Simulation summary

Calculations on orthorhombic Rh3Pt4 (Immm) with r²SCAN yield a density of states within about 0.2 eV of the Fermi energy of 1.728 states/eV per atom. With r2SCAN+rVV10, we obtain for monoclinic Mg2Ge2Se3Te3 (Cm) ((001) plane strained biaxially by -2%) an a-axis length of 16.81 Å, a b lattice parameter of 3.989 Å, a c lattice constant of 7.935 Å, a ρ of 5.093 g cm⁻³, a nearest-neighbor distance averaged over all atoms of 2.623 Å and a shortest Se–neighbor distance in the first coordination shell of 2.521 Å. With r2SCAN+rVV10, we obtain for tetragonal VMo5Si2 (P-4m2) (keeping the VMo5Ge2 lattice) a density of states within about 0.2 eV of the Fermi energy of 0.488 states/eV per atom. Calculations on tetragonal Pd5Cu4 (I4/mmm) with PET-MAD-S 1.6 (machine-learned potential) yield an elastic stiffness c44 of 81.38 GPa, a Hill-averaged Poisson ratio of 0.354, a vL (polycrystal) of 4.556 km/s, a speed of sound (shear waves, polycrystal) of 2.166 km/s and a θD^el of 304.6 K.